Computed values

r²SCAN gives the Li_i–Sr_Hf center in monoclinic HfO2 (net magnetization 0 μB (q = +1), 1 μB (q = 0)) (remark: one charge is never the lowest (negative U); the carrier changes its orbital on the way; one vibration describes it poorly; from an extrapolated curve; such barriers missed their lab check, and real ones can be far lower) a classical electron trapping barrier from configuration-coordinate potential energy curves, defect charge +1 before capture of 0.00 eV and a Marcus electron-capture barrier, q = +1 of 0.02 eV. rev-vdW-DF2 predicts that subsurface interstitial F under the Ni/Si-terminated NiSi(010) surface (axes b < a < c, the most weakly bound atom of an adsorbed layer of 10.4 F atoms/nm² (6 per cell), with the others left on the surface, most stable site 2.15 to 4.3 Å deep) (remark: this method missed its lab check on pure metals; a whole plane shifted sideways, so it may depend on the slab's size; metastable, as a structure with a displaced host atom lies lower; reference state: metastable, as a structure with a displaced host atom lies lower) has an energy relative to adsorbed F of 3.58 eV. harmonic transition-state theory on RPBE//rev-vdW-DF2 gives the reaction IrCp(CO)2* → Ir(CO)2* + (Cp)* on Ir(111) precovered with 7.4 O per nm² (1.61 nm² cell) (remark: the barrier may be far too high, as the path may not begin at the reactant's lowest pose; DFT didn't follow the whole path; may be too fast, as any rise to the separated fragments isn't counted) a base-10 logarithm of the forward reaction rate constant in s⁻¹ at 200 °C of -4.6, a base-10 logarithm of the forward reaction rate constant in s⁻¹ at 300 °C of -1.5, a base-10 logarithm of the forward reaction rate constant in s⁻¹ at 400 °C of 0.6 and a log10(reaction probability per collision from the gas) at 300 °C, site blocking by the layer ignored of -18.6. r²SCAN gives GaSb (F-43m) (under a constant hydrostatic pressure of 8 GPa, in tension along [111], other stresses relaxed, stress and strain counted from the hydrostatic state) a d(Ga–Sb) of the most stretched bond at tensile strain ε = 0% of 2.557 Å, a d(Ga–Sb) of the most stretched bond at tensile strain ε = 1% of 2.567 Å, a d(Ga–Sb) of the most stretched bond at tensile strain ε = 2.5% of 2.584 Å, a d(Ga–Sb) of the most stretched bond at tensile strain ε = 5% of 2.616 Å, a d(Ga–Sb) of the most stretched bond at tensile strain ε = 7.5% of 2.653 Å and a d(Ga–Sb) of the most stretched bond at tensile strain ε = 10% of 2.695 Å. r²SCAN+rVV10 on rescaled r²SCAN geometries gives Cl migration by the interstitial mechanism in Mo2C (Pbcn) (remark: not checked against measurements; the lowest interstitial has a host atom off its site, which may take a high barrier to reach; in the undisturbed crystal it would dissolve less, bind to vacancies more strongly and perhaps move faster; the small cell strains the saddle, raising its energy; reaching this path from the most stable site may cost more) a migration barrier for 3D diffusion without ZPE correction of 2.41 eV and a 3D diffusion barrier with r2SCAN zero-point correction of 2.42 eV. r²SCAN+rVV10 predicts that a hexagonal wurtzite Al0.67Sc0.33N(0001) slab between the Ti-terminated (111) surfaces of two TiN electrodes shorted together (8 cation planes thick, ordered alloy with zigzag chains of the rarer cation, rock-salt TiN strained to fit the film, abrupt single-domain model, with 1 N removed and 1 O added for each outermost cation at its top interface, polarized toward the top interface, at the interface that the polarization points away from) (remark: not checked against measurements; the electrode is strained by up to 5.6%) has a number of contacts per unit area between film Sc and electrode Ti atoms of 14.5 per nm², a closest Sc(film)···Ti(electrode) contact of 2.68 Å and an avg. contact length, film Sc to electrode Ti of 3.17 Å. r²SCAN molecular dynamics predicts that one impact of a neutral 50 eV Ar atom on α-quartz SiO2(0001) with 9.7 geminal silanol groups/nm², dosed with 5.6 HF/nm² (normal incidence (θ = 0°), target point 0.1 Å from the highest Si atom, passing 0.63 Å from O 3.1 Å above the top and 0.63 Å from H 2.6 Å above the top, slab held at 0 K, depth below the uppermost host atom (negative values above it)) (remark: the total energy wasn't well conserved; one trajectory, not a mean) has a projectile kinetic energy at 25.7 fs of 16.78 eV, a projectile kinetic energy at 33.1 fs of 14.39 eV, a projectile kinetic energy at 48.7 fs of 11.58 eV, a projectile kinetic energy at 99 fs of 0.41 eV, a projectile kinetic energy at 202.9 fs of 1.71 eV and a projectile kinetic energy at 243.6 fs of 1.84 eV. RPBE//rev-vdW-DF2 gives the elementary step RuOF4* → RuOF3* + F* on Si-covered Ru(0001) with 11.8 preadsorbed Si atoms per nm² (surface cell area 1.02 nm²) (remark: the surface itself rearranges; an adsorbed state may be short-lived; it may split as it lands; the layer has a lower arrangement that the search missed; further bonds break past the saddle) a transition-state energy relative to the adsorbed reactant of 0.01 eV. TASK gives N at the O site near the GaN(0001) interface with Al2O3 on top (a-Al2O3/GaN(0001) (Ga face) interface 1, site in the a-Al2O3 1.1 Å from the interface, 2 Al + 1 Ga neighbours) (remark: one site in one model; one charge is only metastable; includes a wider rearrangement of the stack; not converged with the cell's size; the same calculation in HSE06 missed its lab check) an energy of the +5/+4 transition level relative to the valence-band edge of GaN of -1.54 eV. PBEsol on HSE06 geometries predicts that the Y_Al–C_O center in α-Al2O3 (R-3c) (charge +3, spin 1/2, about C1 symmetry, nucleus: Y with 9 O at 2.01 to 3.01 Å and 1 C at 2.31 Å, part of the defect, 2.31 Å from the atom with the most spin) (remark: the isotropic part lacks core polarization) has an isotropic HFCC of ⁸⁹Y of -12.5 MHz and a ⁸⁹Y dipolar hyperfine coupling constant T (A∥ = A_iso + 2T) of -2.45 MHz. PBEsol ΔSCF on r²SCAN+rVV10 geometries gives a surface N atom (bonded to 2 H and Si, and to B of the adsorbate; level with the adsorbate-free surface's top heavy atom) beside intact adsorbed BF3 on silicon (100) surface (2×1) whose dimers each carry one hydrogen atom and one NH2 group, with all the groups on the same side of the row (surface coverage 0.85 nm⁻²) (remark: its lab check passed, but had no case like this) a binding energy Eb of the nitrogen 1s level with respect to the vacuum level of the surface without adsorbates (calibrated to one measured line) of 404.28 eV. r²SCAN+rVV10 predicts that ZrO2 in space group Pca2₁ (No. 29) (epitaxially strained to the (011) plane of the polar phase at 0% biaxial strain, in its own lowest-energy orientation) (remark: not checked against measurements) has a shortest edge length of the pseudo-cubic unit cell of 5.061 Å, a pseudocubic lattice parameter bpc, with apc ≤ bpc ≤ cpc of 5.083 Å and a length of the longest pseudocubic cell edge of 5.271 Å. HSE06 on r²SCAN geometries gives the P63mc phase of AlN incorporating 1.3×10²¹ Sc atoms per cm³ in place of 2.78% of its Al atoms (neutral dopants in a periodic supercell, undoped r2SCAN lattice parameters, without SOC) (remark: not checked against measurements) a number of free carriers per dopant atom in the host bands of 0.00, a calculated undoped band-gap energy Eg0 of 5.582 eV and a calculated occupied–unoccupied gap of the doped cell on the sampled k-grid of 5.637 eV. RPBE//r²SCAN+rVV10 gives the reaction Ni* + Hhfac(g) → Ni(hfac)(g) + 0.5 H2(g) at the added Ni atom (originally bonded to 3 Ni) on Ni(111) with an adatom (1.30 nm² cell) (remark: not checked against measurements) a ΔE_rxn per atom removed (overall reaction) of 0.93 eV. PBE0-D3(BJ)/SMD//B3LYP-D4 gives the aqueous cleavage of the Zr-O bond of ZrF3-OSi(OH)3 (a cluster model of a silicate of Zr) by acid hydrolysis with H3O⁺ (3 further explicit waters, etchant at 1 mol/L, hydrolysis) (remark: this method missed its lab check; B3LYP-D4 and ωB97M-V disagree, so the saddle may be misplaced; the metal has fewer neighbors than in many solids, so may react far more easily than its film; the metal may hold too few waters; ωB97M-V's barriers on metals are below measured ones; forms with a further bridge, which can be much lower, were left out) a Δ‡G at 25 °C (greatest increase from the reactants or any preceding local minimum) of 26.0 kJ/mol and a per-bond log10 TST rate (rate in s⁻¹) for 1 M etchant at T = 25 °C of 8.2. r²SCAN gives an In atom (bonded to 4 O; to 5 O without the defect; 2.41 Å from the defect) at an O vacancy holding two H (charge 0; as two H on metals; the missing O was bonded to 2 In and 1 Zn; nearest metals Zn at 1.8 Å, In at 1.9 Å, In at 2.4 Å, In at 3.1 Å and Zn at 3.6 Å) in indium zinc oxide (amorphous, 1 In per 2 Zn) (remark: such values missed their lab check, which had only other elements; a learned potential made the glass) a C_Q(¹¹⁵In) of 188 MHz and a quadrupole asymmetry parameter η of 0.38. LAK on r²SCAN geometries predicts that substitutionally Ga-doped MgZnO2 (Pmc21), Ga_Zn on 3.12% of the Zn sites, 6.6×10²⁰ cm⁻³ (non-SOC calculation, ordered alloy host at its undoped r2SCAN lattice constants, periodic neutral impurity array) (remark: not checked against measurements) has a doping shift ΔEv of the lowest-energy component of the split VB edge of -0.064 eV, a VBM spectral weight (lowest split component) of 31 %, a change in energy with doping of the next-to-lowest level arising from valence band edge splitting of 0.029 eV and a second-lowest-sublevel spectral weight of the split valence band edge Ev of 59 %. HSE06-D3(BJ)//r²SCAN+rVV10 gives the etch step (*Ge)(*GeF)(*Si)SiF → (*Ge)(*Si)SiF2 + *Ge (F moving from its neighbour; once the site has reacted with 1 F2) on bare Si0.5Ge0.5(100), with buckled dimers (p(2×2)) (1.22 nm² cell) (remark: r2SCAN+rVV10 missed its lab check on barriers; one random arrangement of the alloy) a reaction barrier height of 1.22 eV and a reverse barrier of 1.09 eV. B3LYP-D4/C-PCM with no outer waters gives aqueous [Rh(C3H4N2)(H2O)5]³⁺ (octahedral, singlet, ligand bound by 1 ring N, protonated at ring N; ligand, in any protonation state: pyrazole) a maximum harmonic frequency ω_max of 3773 cm^-1. r²SCAN predicts that the Y_Zr–La_Hf center in ZrHfO4 (Pc) (ordered alloy, lowest-energy configuration for each charge state) (remark: not checked against measurements) has an Ω_rel at q = 0 of 21.0 Å^3, a dE_f/dε for biaxial strain in the (001) plane, tension positive, q = 0 of -301 meV/% and a strain derivative of the defect formation energy under uniaxial tension along [100], charge state 0 of -97 meV/%. PBEsol at r²SCAN's lattice predicts that the O_i–Si_Ga center in monoclinic Ga2O3 (charge +1, at a 4-fold site of Ga and a 3-fold site of O, Cs symmetry, local vibrational mode: the 3rd highest of 5) (remark: its lab check passed, but had no case like this) has a wave number within the harmonic approximation of 912 cm^-1. HSE06-D3(BJ)//r²SCAN+rVV10 gives the etch step CF3I(g) → CF3 (near the surface, with no covalent bond to it) + I (on 2 Ni) (CF3I breaking its C-I bond) on pristine NiO(100) surface (1.38 nm² surface cell) (remark: not checked against measurements; a structure isn't fully relaxed; no Hubbard U) a reaction barrier with respect to the adsorbed reactant of 1.79 eV, an ETS relative to the separated reactants of 1.19 eV and an effective barrier, defined as the largest rise from any state to a later state of 1.79 eV. PBEsol ΔSCF on r²SCAN+rVV10 geometries predicts that an F atom (in F6Mo; bonded to Mo, and to Zn of the surface; one of 3 alike) of reacted MoF6 (turned into F6MoO (with O from the slab, on Zn)) on hydroxylated wurtzite ZnO(10-10), with 3.0 terminal OH, 3.0 bridging OH and 3.0 H2O per nm² (coverage 0.75 per nm²) (remark: its lab check passed, but had no case like this; other products may be lower) has a binding energy Eb of the fluorine 1s level with respect to the vacuum level of the surface without adsorbates (calibrated to one measured line) of 688.88 eV. r²SCAN on HSE06 geometries gives the Mg_Si–Be_Si center in 4H-SiC (4H polytype, charge -1, spin 1/2, on the hexagonal site of Si and the hexagonal site of Si, about C1 symmetry, nucleus: Mg with 4 C at 2.06 to 2.19 Å, part of the defect, 2.17 Å from the atom with the most spin) (remark: may be spin-contaminated; the isotropic part lacks core polarization) a ²⁵Mg isotropic hyperfine coupling constant of 4.47 MHz and an anisotropic ²⁵Mg hyperfine coupling constant b (A∥ = a + 2b) of 2.26 MHz.